PW6B95-D3(BJ)//ωB97X-D3(BJ) gives the gas-phase protolysis Sc(MeCp)3 + CH3OH → Sc(CH3O)(MeCp)2 + MeCpH (MeCpH: 1-methylcyclopentadiene) (remark: the same calculation in ωB97M-V missed its lab check on activation energies) an enthalpy of activation at 298 K (singlet pathway, from separated reactants) of -19.5 kJ mol⁻¹. r²SCAN with a full core hole predicts that an O atom (neighbours Ga at 1.84 Å (which has 4 O), Ga at 1.89 Å (5 O), Ga at 2.22 Å (5 O); 3.43 Å from the defect) at an O vacancy (charge 0; the missing O was bonded to 3 Ga; nearest metals Ga at 1.5 Å, Ga at 1.6 Å, Ga at 2.6 Å, Ga at 3.5 Å and Zn at 3.5 Å) in amorphous mixed oxide of indium, gallium and zinc in the atomic proportions 1:4:1 (remark: such values missed their lab check; a learned potential made the glass) has an O K-edge NEXAFS onset shift referenced to the same atom without the defect of -0.66 eV and a shift in the center of gravity of the O K-edge absorption relative to the same atom without the defect of -0.13 eV. ωB97M-V/C-PCM//B3LYP-D4 predicts that the aqueous oxidation of the Si-H bond of Si-H at a corner of a ten-atom cage cut from silicon and capped with H, as on a (111) face (a cluster model of silicon) by ClO⁻ (3 further explicit waters, etchant at 1 mol/L, an alternative to the lowest path found, one-step oxidation) (remark: this method missed its lab check; only the oxidant's O transfer was searched, and its Cl transfer may be much faster) has a Δ‡G at 25 °C (greatest increase from the reactants or any preceding local minimum) of 95.9 kJ mol⁻¹. rev-vdW-DF2//r²SCAN+rVV10 predicts that the reaction MoF6 → MoF5* + F* (dissociative adsorption) on uncovered Pt(111) surface (cell cross-section 1.07 nm² parallel to the surface) (remark: not checked against measurements; its electronic state is in doubt) has an overall reaction energy, from the separated reactants to the product of 0.61 eV. PBE0-D3(BJ)//ωB97X-D3(BJ) gives the ligand redistribution PtF6(g) + SiH2I2(g) → PtF5I(g) + SiH2FI(g) (remark: not checked against measurements; DFT didn't confirm the whole path; strong spin-orbit coupling is left out) a ΔH_TS (T = 298 K, triplet, step 2/2, rel. to separated reactants) of -167.0 kJ mol⁻¹. HSE06 predicts that B on Ga's site next to Zn on Ga's site in wurtzite GaN [P63mc] (charge 0, spin 1/2, about C1 symmetry, nucleus: Ga with 4 N at 1.89 to 1.95 Å, 1.94 Å from the atom with the most spin) (remark: the isotropic part lacks core polarization) has a Fermi contact term for ⁶⁹Ga of -95.7 MHz and a ⁶⁹Ga anisotropic hyperfine parameter b (A∥ = a + 2b) of 0.70 MHz. r2SCAN gives a vacancy of Si next to interstitial H in zinc-blende SiGe [F-43m] (an ordered alloy, net spin 1 μB at charge 0 and 2 μB at charge -1) (remark: the spin is unsure; such values missed their lab check) a ΔE_rel at q = 0, initial geometry q = -1 of 0.06 eV, a Huang–Rhys factor for lattice relaxation after the charge-state change -1 → 0, evaluated in charge state 0 of 6.3, an accepting-mode phonon energy ħΩ for charge state 0, along the 0/-1 configuration coordinate of 9 meV, a ΔE_rel at q = -1, initial geometry q = 0 of 0.10 eV, a Huang–Rhys factor for lattice relaxation after the charge-state change 0 → -1, evaluated in charge state -1 of 9.3 and an accepting-mode phonon energy ħΩ for charge state -1, along the 0/-1 configuration coordinate of 10 meV. DLPNO-CCSD(T)/CBS//B3LYP-D4 plus ωB97M-V/SMD solvation predicts that the acidic hydrolysis of GeH3-OH at the Ge-O bond by H3O⁺ in aqueous solution (1 M etchant, 3 more waters treated explicitly, associative channel) (remark: this method missed its lab check) has a complexation free energy at 25 °C (reactant complex minus separated reactants) of 21.6 kJ mol⁻¹, a ΔG at 25 °C from the separated reactants to the first transition state (Ge–O bond formation with hydrogen transfer) of 35.9 kJ mol⁻¹, a relative Gibbs energy of the intermediate adduct (25 °C, separated reactants taken as zero) of 28.2 kJ mol⁻¹, a relative Gibbs energy of TS2 (Ge-O cleavage and H transfer, 25 °C, separated reactants = 0) of 38.8 kJ mol⁻¹ and a product-complex free energy at 25 °C, referenced to the free reactants of 21.8 kJ mol⁻¹. optB86b-vdW on r²SCAN geometries gives an iridium dopant on a silicon site in NiSi2 [Fm-3m] (chemical-potential range limited by precipitation of the pure elements or by vacancies forming spontaneously, without other compounds as competing phases) (remark: not checked against measurements; may not be converged with the cell's size) a defect formation energy of dissolved Ir, Ni-rich chemical potentials, bulk Ir reference of -1.02 eV and a defect formation energy of dissolved Ir, Si-rich chemical potentials, bulk Ir reference of -0.53 eV. r2SCAN predicts that an O atom (bonded to 2 Ga and 1 Zn; 2.81 Å from the defect) at interstitial H (charge +1; as a hydroxyl; nearest metals Zn at 2.4 Å, In at 2.5 Å, Zn at 2.6 Å, Ga at 2.8 Å and Zn at 3.5 Å) in amorphous mixed oxide of indium, gallium and zinc in the atomic proportions 1:3:2 (remark: such values missed their lab check; a learned potential made the glass) has a C_Q (e²qQ/h) of ¹⁷O of 5.50 MHz and a η_Q of 0.05. PBEsol gives the band of the C-C stretch of CH3 bonded to C (mixed with the skeletal bend at C bonded to three C and Hf; one mode per cell) at the reacting site after the step N-H* + Hf(MeCp)2Me(OMe) → N-Hf(MeCp)2(OMe)* + CH4 on β-Si3N4(0001) with 6.0 NH2 and 6.0 NH per nm² (1.5 nm² cell) (remark: the product may have lower forms) an average bond length for the stretching mode of 1.494 angstrom. HSE06 predicts that a complex of a nitrogen dopant on an oxygen site and an oxygen vacancy defect in cubic In2O3 (total magnetic moment 1 μB for q = +2 and 0 μB for q = +1, metastable configuration at q = +2) (remark: one charge is never the lowest (negative U)) has a (+2/+1) CTL above the VBM of 0.86 eV and a (+2/+1) CTL below the CBM of 1.74 eV. PBEsol gives AuAl2 [Fm-3m] (C1 fluorite lattice, fully relaxed shear along [11-2] on the (111) plane) (remark: past the first instability in r2SCAN) a shear force per unit deformed area at 21% shear strain of 8.74 GPa, a shear force per unit deformed area at 24.5% shear strain of 9.22 GPa, a shear force per unit deformed area at 26.9% shear strain of 9.44 GPa, a shear force per unit deformed area at 28% shear strain of 9.42 GPa, a shear force per unit deformed area at 29.8% shear strain of 9.14 GPa and a shear force per unit deformed area at 31.5% shear strain of 8.77 GPa. RPBE//r²SCAN+rVV10 predicts that the reaction Ge-H* + AlCl3 → Ge-AlCl2* + HCl (ligand exchange on a hydrogen-ended surface) on H-terminated Ge(100)-(2×1) with one H per dimer atom (cell cross-section 1.28 nm² parallel to the surface) (remark: not checked against measurements; other bonds change too) has a reaction energy ΔE, separated reactants → separated products of 0.92 eV, a product-complex energy relative to the separated reactants (products adsorbed, not yet desorbed) of 0.81 eV and a desorption energy of the gaseous product of 0.11 eV. B3LYP-D4/C-PCM gives transition state no. 3 for aqueous Si-Ge bond cleavage of the SiGe cluster model SiH(GeH3)2-GeH3 by OH⁻ together with a N(CH3)4⁺ ion (3 further explicit waters, etchant at 1 mol/L, its parts already together, associative path; at this point: H transfer) an internuclear distance of the scissile Si–Ge bond to the leaving group of 4.150 angstrom and a magnitude of the imaginary vibrational frequency of 1384 1/cm. rev-vdW-DF2 gives migration of atomic nitrogen into the Ru(10-15) stepped surface (1.0 N atoms/nm², from the lowest-energy site within 2.15 Å below the surface to the lowest-energy site at a depth of 2.15–4.3 Å) (remark: not checked against measurements; not the effective barrier, as the route passes a lower minimum that would trap the atom) an energy of the saddle point relative to the starting site, without zero-point energy of 2.45 eV.